r2SCAN with semicore states gives a Ga atom (bonded to 5 O at 1.91 to 2.03 Å) in amorphous In-Ga oxide (In:Ga = 1:2) (defect-free, quenched sample 3) (remark: such values missed their lab check; a learned potential made the glass) a ⁷¹Ga quadrupolar coupling constant C_Q of 16.7 MHz.
rev-vdW-DF2 gives the AlHI–I bond-breaking step AlHI2* → AlHI* + I* on Al-terminated D023-ZrAl3(110) (remark: this method puts whole depositions too far uphill) a reaction energy for separately adsorbed reactants and products of 0.12 eV.
r2SCAN meta-GGA predicts that an O atom (neighbours Ga at 1.90 Å (which has 4 O), Zn at 1.99 Å (3 O), Zn at 2.02 Å (4 O), Zn at 2.12 Å (4 O); 3.71 Å from the defect) at an O vacancy holding one H (charge 0; as H on metal; the missing O was bonded to 2 Ga and 1 Zn; nearest metals Ga at 1.7 Å, Ga at 1.9 Å, Zn at 2.3 Å, Zn at 3.0 Å and Zn at 3.3 Å) in amorphous oxide of Ga and Zn in the atomic ratio 1:1 (remark: a learned potential made the glass; it may ionize in a larger cell; this form is never the stable one in HSE06) has a l = 0 component of the spin population in the atom's PAW augmentation sphere of 0.004 electrons and a p contribution to the atom's net spin in its projector augmented-wave (PAW) sphere of 0.019 electrons.
rev-vdW-DF2 predicts that SiH3CH3 on Ni-terminated δ-Ni2Si(100) (b < a < c setting) with 5.7 CO nm⁻² preadsorbed (lateral cell area: 1.05 nm²) (remark: this method missed its lab check on clean surfaces; the layer rearranges into a higher form than its reference, and a lower one may exist; it may split as it lands) has an E_ads − E_ads(clean surface), positive if weaker of 0.41 eV.
r2SCAN+rVV10 gives the band of the Si-N stretch of N bonded to two C, Hf and Si (mixed with the symmetric Si-C stretch of CH3 bonded to Si; one mode per cell) at the reacting site after the step O-H* + SiMe2(NMe2)2 → O-SiMe2(NMe2)* + HNMe2 on hydroxylated monoclinic HfO2(-111), with 2.3 terminal OH and 2.3 bridging OH per nm² (1.3 nm² cell) (remark: such values missed their lab check in r2SCAN+rVV10; the product may have lower forms) a harmonic frequency ω of 607 1/cm and a harmonic freq. (deuterated, H → D) of 538 1/cm.
DFT (PBEsol) predicts that rock-salt ZnO co-doped with 8.33 at.% Na and 8.33 at.% Ga (cation basis) (fully relaxed, single Zn40Na4Ga4O48 SQS) (remark: not checked against measurements) has a lattice parameter a of 4.279 Å.
optB86b-vdW on r2SCAN geometries gives solute K atoms in Re (rhenium) (P63/mmc, No. 194) (remark: the same calculation in r2SCAN missed its lab check on differences between solutes; may not be converged with the cell's size; this route is in doubt) an equilibrium E_a for diffusion via vacancies, from the ground-state site of 3.90 eV.
r2SCAN+rVV10 on r2SCAN geometries predicts that the recoil ejection of ZnCl from the surface of OH-bearing amorphous InGaZnO4 in reconstructed form, with HCl added at 3.4 per nm² (ZnCl recoiling as a unit along the outward normal, bound to the surface by 2 Zn–O bonds, its Zn initially 1.08 Å below the uppermost atom, 1.16 nm² supercell at 0 K) (remark: not checked against measurements; a learned potential made the glass) has a ΔE for removal of neutral ZnCl to infinity (all atoms frozen) of 6.41 eV.
RPBE//r2SCAN+rVV10 predicts that the etch step F2(g) → F (on 1 O and 1 Zr) + F (on 1 Zr), with the surface's Zr-O parted (F2 breaking its F-F bond) on bare monoclinic ZrO2(-111) slab (1.33 nm² slab model) (remark: not checked against measurements) has a ΔE_rxn from isolated reactants to product of -1.76 eV.
PBEsol ΔSCF on r2SCAN+rVV10 geometries gives a C atom (bonded to 2 H, C and S) of intact adsorbed BuSH on p(2×2) asymmetric-dimer reconstruction of clean Ge(100) (adsorption density 0.78 nm⁻²) (remark: not checked against measurements; less sure, as electrons probably drifted into a level that the hole pulls down) a core-level C 1s binding-energy shift (relative to C bonded to 2 H, C and S in gaseous BuSH) of -1.04 eV.
ωB97M-V/SMD//B3LYP-D4 predicts that the third intermediate in the aqueous cleavage of the Si-Si bond of SiHF2-SiH3 (a cluster model of silicon) by NH2O⁻ (3 further explicit waters, etchant at 1 mol/L, associative path; at this point: adduct) has a Wiberg index of the scissile Si–Si bond to the leaving group of 0.78, an intrinsic atomic orbital partial charge on the central silicon atom of 1.37 e and a leaving Si atom charge (IAO) of 0.19 e.
G0W0@ωB97X-D3(BJ)//ωB97X-D3(BJ) predicts that gaseous MoO2Cl2(AsH3) (name: (arsine)dichlorodioxomolybdenum) (remark: not checked against measurements) has a vertical ionization energy from occupied level 1 (counted from the HOMO, degenerate levels as one) of 10.5 eV, a vertical ionization energy from occupied level 2 (counted from the HOMO, degenerate levels as one) of 11.6 eV, a vertical ionization energy from occupied level 3 (counted from the HOMO, degenerate levels as one) of 11.7 eV, a vertical ionization energy from occupied level 4 (counted from the HOMO, degenerate levels as one) of 11.9 eV, a vertical ionization energy from occupied level 5 (counted from the HOMO, degenerate levels as one) of 12.2 eV and a vertical ionization energy from occupied level 6 (counted from the HOMO, degenerate levels as one) of 12.5 eV.
PBEsol on HSE06 geometries gives Cd on Ga's site next to Mg on Ga's site in wurtzite GaN (P63mc) (charge -1, spin 1/2, about Cs symmetry, nucleus: N with 3 Ga at 1.90 to 1.93 Å and 1 Cd at 2.15 Å, 3.49 Å from the atom with the most spin, mean of 2 alike) an isotropic hyperfine parameter A_iso of ¹⁴N of 1.98 MHz, a ¹⁴N dipolar HFCC A_dip (A∥ = A_iso + 2A_dip) of 3.53 MHz, a ¹⁴N nuclear quadrupole coupling constant of -0.61 MHz and a spin-up minus spin-down electron count in the atom's Voronoi cell of 0.070 electrons.
DFT-LDA predicts that perovskite-type KTaO3 ((111) film at +2% biaxial strain, monoclinic Cm, pseudocubic axes named in order a ≤ b ≤ c, single-domain state at 0 K with strain fixed) (remark: the same calculation in r2SCAN+rVV10 missed its lab check; functionals disagree on how polar it is; the cell is polar, so this may be a frozen ferroelectric's response; the soft mode is very sensitive to the pseudopotentials) has an out-of-plane dielectric constant between fields of ±1 MV/cm of 188, an out-of-plane ΔP at 1 MV/cm (stiffer polarity) of 16.55 μC/cm² and a capacitive energy density at 1 MV/cm (E ⊥ film plane, stiffer bias direction) of 6.10 J/cm³.
r2SCAN meta-GGA predicts that an O atom (bonded to 2 In and 1 Ga; to 2 In and 2 Ga without the defect; 2.90 Å from the defect) at an O vacancy holding one H (charge +1; as H on metal; the missing O was bonded to 1 In, 2 Ga and 1 Zn; nearest metals Ga at 1.9 Å, In at 2.4 Å, Zn at 2.5 Å, Ga at 2.6 Å and Ga at 3.5 Å) in amorphous 3:2:1 indium-gallium-zinc oxide (remark: not checked against measurements; a learned potential made the glass; without the cell's charged background, about 0.2 eV higher per unit of positive charge; with the core hole its sign may differ) has an initial-state chemical shift of the O 1s binding energy from its mean in the defect-free film of -0.04 eV and a defect-induced initial-state shift in the O 1s binding energy of the same atom of 0.16 eV.
r2SCAN meta-GGA predicts that TiO2 (titania) (P42/mnm, No. 136) (rutile structure, shear on the (010) plane in the [001] direction, remaining stresses relaxed to zero) (remark: past the first instability in r2SCAN) has an interatomic distance of the most elongated Ti-O neighbor pair at 38.5% applied shear strain of 2.222 Å.
HSE06 hybrid DFT gives a near-interface Si dangling bond with three C back-bonds at Al2O3/4H-SiC(0001) (0.8 Å into the 4H-SiC from interface 1, the Si face, (0001), of 4H-SiC against Al2O3, total charge 0, reaction: Si-H → H in one of that atom's back bonds) (remark: one path at one site in one model; this method missed its lab check) an energy barrier from the initial state to the transition state of 3.37 eV, a reverse reaction barrier of 0.17 eV and an energy change of the reaction (products minus reactants) of 3.20 eV.
r2SCAN+rVV10//rev-vdW-DF2 predicts that CH2CHC adsorbate on Ni2Al3(10-11), Al-terminated (remark: the same calculation in rev-vdW-DF2 missed its lab check) has a reaction energy of formation from gaseous CH4 and gaseous H2 of 2.95 eV.
PBE0-D3(BJ)//ωB97X-D3(BJ) gives gaseous TeH(NEt2) (name: (diethylamido)hydridotellurium) (remark: not checked against measurements; the ion is at best metastable) an adiabatic IP of 7.14 eV.
HSE06-D3(BJ)//r2SCAN+rVV10 predicts that the etch step (*Si)SiCl3 + Cl(g) → *Si• + SiCl4(g) (Cl• breaking the last Si-Si back bond; once the site has reacted with 2 Cl2) on Si0.5Ge0.5(100)-(2×1), with one Cl on each dimer atom (at a site where one Si atom starts bonded to Cl at 2.05, Cl at 2.06, Cl at 2.06, Si at 2.46 Å, 1.22 nm² cell) (remark: not checked against measurements; includes the strain of a crowded layer; one random arrangement of the alloy; without the halogen atom's spin-orbit coupling) has a binding energy of the reactant on the surface before reaction (negative if bound) of -0.30 eV, an energy change of reaction, separated reactants to products after desorption of -3.71 eV and a reaction energy to the adsorbed products, referenced to the separated reactants, excluding desorption of -4.12 eV.
r2SCAN + transition-state theory with a kT/h prefactor predicts that a regular Ga-O bond near the interface of amorphous SiO2 on β-Ga2O3(-201) (0.0 Å into the β-Ga2O3 from interface 1, total charge 0, reaction: Ga-O + H2O → Ga-OH + H-O) (remark: one path at one site in one model; the bonds that change differ from those named; not checked against measurements) has a common logarithm of the forward rate coefficient in s⁻¹, with zero-point correction, at 125 °C of 8.2, a common logarithm of the forward rate coefficient in s⁻¹, with zero-point correction, at 400 °C of 10.3, a log10 of the reverse-reaction rate per second with zero-point vibrational energy correction, 125 °C of 2.7 and a log10 of the reverse-reaction rate per second with zero-point vibrational energy correction, 400 °C of 7.1.
r2SCAN+rVV10//rev-vdW-DF2 predicts that scission of surface-bound CHCHC into surface-bound CHC and CH on the Si/Ti termination of Ti5Si3(0001) (remark: the same calculation in rev-vdW-DF2 missed its lab check; run without spin, with rev-vdW-DF2's change with spin added; the program warned about an electronic state) has an E_TS − E_IS, with the adsorbed reactant as initial state of 1.28 eV.
r2SCAN meta-GGA gives a Zn atom (neighbours O at 1.94, 1.96 and 2.01 Å; H at 1.78 Å; nearest metal In at 2.86 Å; 1.78 Å from the defect) at an O vacancy with one H 3.4 Å away (charge 0; as H on metal; the missing O was bonded to 1 In, 2 Ga and 1 Zn; the metals nearest to the vacant site are In at 1.8 Å, Zn at 2.0 Å, Ga at 2.5 Å, Ga at 3.2 Å and Ga at 3.3 Å) in amorphous 1:2:1 indium-gallium-zinc oxide (remark: not checked against measurements; a learned potential made the glass; the isotropic part lacks core polarization; this form is never the stable one in HSE06) a zinc-67 isotropic hyperfine constant of 21.2 MHz, a ⁶⁷Zn hyperfine tensor eigenvalue closest to zero of 13.2 MHz, an intermediate-magnitude ⁶⁷Zn A-tensor principal component of 14.8 MHz and a principal value of A(⁶⁷Zn) with the largest magnitude of 35.5 MHz.
PBEsol ΔSCF on r2SCAN+rVV10 geometries gives a Cl atom (bonded to Al of the surface) of reacted HfCl4 (split into Cl3Hf (on F) and Cl (on Al)) on fluorinated α-Al2O3(1-102) slab with 8.2 terminal plus 8.2 bridging F/nm² (adsorption density 0.82 nm⁻²) (remark: not checked against measurements; the surface is metastable, as it has a lower form; other products may be lower) an E_B(Cl 2p3/2) − E_B(Cl 2p3/2, Cl bonded to Hf in HfCl4 gas) of 1.60 eV.